First-principles data

Q: What does HISS give for substitutional B on the C site with added H near the SiO₂/4H-SiC{0001} interface (distance from interface 1 6.4 Å, within 4H-SiC, (0001) Si-face in contact with SiO₂) (remark: one site in one model; shallow levels aren't counted; the passivant doesn't stay bonded at the defect)?
A: The equilibrium defect charge at EF − EV = 0, referenced to the 4H-SiC valence band is 0.00 e and the equilibrium charge state at EF = EC in 4H-SiC is -2 e.

Task: estimate the TASK result for near-interfacial C-site Si in the Al₂O₃/4H-SiC(0001) system (4H-SiC (0001̄) (C face) against Al₂O₃, interface 2, 0.5 Å deep on the 4H-SiC side, O_1Si_3 site) (remark: one site in one model; shallow levels aren't counted; involves a charge that breaks a bond of the interface's own).
Answer: equilibrium defect charge at EF − EV = 0, referenced to the 4H-SiC valence band 1 e and equilibrium charge state at EF = EC in 4H-SiC -2 e